First-principles data

With binary-encounter-Bethe (BEB) theory on Hartree-Fock orbitals with an ωB97M-V threshold, we obtain for gaseous Cr(OH)2 (name: dihydroxochromium) (remark: not checked against measurements; Hartree-Fock's electronic state may differ from DFT's) an electron collisional ionisation rate coefficient in a Maxwellian plasma with kT_e = 2 eV of 1.3e-16 m³/s, an electron collisional ionisation rate coefficient in a Maxwellian plasma with kT_e = 3 eV of 1.1e-15 m³/s, an electron collisional ionisation rate coefficient in a Maxwellian plasma with kT_e = 5 eV of 7.6e-15 m³/s and an electron collisional ionisation rate coefficient in a Maxwellian plasma with kT_e = 10 eV of 4.2e-14 m³/s.

With binary-encounter-Bethe (BEB) theory on Hartree-Fock orbitals with an ωB97M-V threshold, we obtain for gaseous TaCl4Br (name: bromotetrachlorotantalum) (remark: not checked against measurements; Hartree-Fock's electronic state may differ from DFT's) an electron collisional ionisation rate coefficient in a Maxwellian plasma with kT_e = 2 eV of 2.6e-16 m³/s, an electron collisional ionisation rate coefficient in a Maxwellian plasma with kT_e = 3 eV of 2.8e-15 m³/s, an electron collisional ionisation rate coefficient in a Maxwellian plasma with kT_e = 5 eV of 2.2e-14 m³/s and an electron collisional ionisation rate coefficient in a Maxwellian plasma with kT_e = 10 eV of 1.3e-13 m³/s.

With binary-encounter-Bethe (BEB) theory on Hartree-Fock orbitals with an ωB97M-V threshold, we obtain for gaseous HfH3(SH) (name: trihydrido(sulfanyl)hafnium) (remark: not checked against measurements; Hartree-Fock's electronic state may differ from DFT's) an electron collisional ionisation rate coefficient in a Maxwellian plasma with kT_e = 2 eV of 2.7e-16 m³/s, an electron collisional ionisation rate coefficient in a Maxwellian plasma with kT_e = 3 eV of 2.4e-15 m³/s, an electron collisional ionisation rate coefficient in a Maxwellian plasma with kT_e = 5 eV of 1.6e-14 m³/s and an electron collisional ionisation rate coefficient in a Maxwellian plasma with kT_e = 10 eV of 7.7e-14 m³/s.

With binary-encounter-Bethe (BEB) theory on Hartree-Fock orbitals with an ωB97M-V threshold, we obtain for gaseous NFCl (name: chlorofluoronitrogen) (remark: not checked against measurements) an electron collisional ionisation rate coefficient in a Maxwellian plasma with kT_e = 2 eV of 5e-17 m³/s, an electron collisional ionisation rate coefficient in a Maxwellian plasma with kT_e = 3 eV of 5.3e-16 m³/s, an electron collisional ionisation rate coefficient in a Maxwellian plasma with kT_e = 5 eV of 4.4e-15 m³/s and an electron collisional ionisation rate coefficient in a Maxwellian plasma with kT_e = 10 eV of 2.8e-14 m³/s.

With binary-encounter-Bethe (BEB) theory on Hartree-Fock orbitals with an ωB97M-V threshold, we obtain for gaseous Li(OAc) (name: (acetato)lithium) (remark: not checked against measurements) an electron collisional ionisation rate coefficient in a Maxwellian plasma with kT_e = 2 eV of 1.4e-16 m³/s, an electron collisional ionisation rate coefficient in a Maxwellian plasma with kT_e = 3 eV of 1.3e-15 m³/s, an electron collisional ionisation rate coefficient in a Maxwellian plasma with kT_e = 5 eV of 9.2e-15 m³/s and an electron collisional ionisation rate coefficient in a Maxwellian plasma with kT_e = 10 eV of 5.2e-14 m³/s.

Calculations on gaseous YO(OH) (name: hydroxooxoyttrium) with binary-encounter-Bethe (BEB) theory on Hartree-Fock orbitals with an ωB97M-V threshold (remark: not checked against measurements; Hartree-Fock's electronic state may differ from DFT's) yield an electron collisional ionisation rate coefficient in a Maxwellian plasma with kT_e = 2 eV of 5.5e-16 m³/s, an electron collisional ionisation rate coefficient in a Maxwellian plasma with kT_e = 3 eV of 3.4e-15 m³/s, an electron collisional ionisation rate coefficient in a Maxwellian plasma with kT_e = 5 eV of 1.7e-14 m³/s and an electron collisional ionisation rate coefficient in a Maxwellian plasma with kT_e = 10 eV of 7.2e-14 m³/s.

With binary-encounter-Bethe (BEB) theory on Hartree-Fock orbitals with an ωB97M-V threshold, we obtain for gaseous Re(OH)3 (name: trihydroxorhenium) (remark: not checked against measurements; Hartree-Fock's electronic state may differ from DFT's) an electron collisional ionisation rate coefficient in a Maxwellian plasma with kT_e = 2 eV of 3.7e-16 m³/s, an electron collisional ionisation rate coefficient in a Maxwellian plasma with kT_e = 3 eV of 2.4e-15 m³/s, an electron collisional ionisation rate coefficient in a Maxwellian plasma with kT_e = 5 eV of 1.3e-14 m³/s and an electron collisional ionisation rate coefficient in a Maxwellian plasma with kT_e = 10 eV of 6.6e-14 m³/s.

With binary-encounter-Bethe (BEB) theory on Hartree-Fock orbitals with an ωB97M-V threshold, we obtain for gaseous Ru(acac)2(CO)2 (name: bis(acetylacetonato)dicarbonylruthenium) (remark: not checked against measurements; Hartree-Fock's electronic state may differ from DFT's) an electron collisional ionisation rate coefficient in a Maxwellian plasma with kT_e = 2 eV of 8.5e-16 m³/s, an electron collisional ionisation rate coefficient in a Maxwellian plasma with kT_e = 3 eV of 6.1e-15 m³/s, an electron collisional ionisation rate coefficient in a Maxwellian plasma with kT_e = 5 eV of 4e-14 m³/s and an electron collisional ionisation rate coefficient in a Maxwellian plasma with kT_e = 10 eV of 2.2e-13 m³/s.

Calculations on gaseous Ga(NMe2) (name: (dimethylamido)gallium) with binary-encounter-Bethe (BEB) theory on Hartree-Fock orbitals with an ωB97M-V threshold (remark: not checked against measurements) yield an electron collisional ionisation rate coefficient in a Maxwellian plasma with kT_e = 2 eV of 7.5e-16 m³/s, an electron collisional ionisation rate coefficient in a Maxwellian plasma with kT_e = 3 eV of 4.2e-15 m³/s, an electron collisional ionisation rate coefficient in a Maxwellian plasma with kT_e = 5 eV of 2.1e-14 m³/s and an electron collisional ionisation rate coefficient in a Maxwellian plasma with kT_e = 10 eV of 8.9e-14 m³/s.

Calculations on gaseous SiHI2 (name: diiodosilyl radical) with binary-encounter-Bethe (BEB) theory on Hartree-Fock orbitals with an ωB97M-V threshold (remark: not checked against measurements) yield an electron collisional ionisation rate coefficient in a Maxwellian plasma with kT_e = 2 eV of 7.9e-16 m³/s, an electron collisional ionisation rate coefficient in a Maxwellian plasma with kT_e = 3 eV of 5.4e-15 m³/s, an electron collisional ionisation rate coefficient in a Maxwellian plasma with kT_e = 5 eV of 3e-14 m³/s and an electron collisional ionisation rate coefficient in a Maxwellian plasma with kT_e = 10 eV of 1.3e-13 m³/s.

With binary-encounter-Bethe (BEB) theory on Hartree-Fock orbitals with an ωB97M-V threshold, we obtain for gaseous BBr3(NCMe) (name: (acetonitrile)tribromoboron) (remark: not checked against measurements) an electron collisional ionisation rate coefficient in a Maxwellian plasma with kT_e = 2 eV of 7.8e-16 m³/s, an electron collisional ionisation rate coefficient in a Maxwellian plasma with kT_e = 3 eV of 5.8e-15 m³/s, an electron collisional ionisation rate coefficient in a Maxwellian plasma with kT_e = 5 eV of 3.4e-14 m³/s and an electron collisional ionisation rate coefficient in a Maxwellian plasma with kT_e = 10 eV of 1.6e-13 m³/s.

With binary-encounter-Bethe (BEB) theory on Hartree-Fock orbitals with an ωB97M-V threshold, we obtain for gaseous Ru(C2H4)(CO)2 (name: dicarbonyl(ethylene)ruthenium) (remark: not checked against measurements; Hartree-Fock's electronic state may differ from DFT's) an electron collisional ionisation rate coefficient in a Maxwellian plasma with kT_e = 2 eV of 6.1e-16 m³/s, an electron collisional ionisation rate coefficient in a Maxwellian plasma with kT_e = 3 eV of 4e-15 m³/s, an electron collisional ionisation rate coefficient in a Maxwellian plasma with kT_e = 5 eV of 2.2e-14 m³/s and an electron collisional ionisation rate coefficient in a Maxwellian plasma with kT_e = 10 eV of 1.1e-13 m³/s.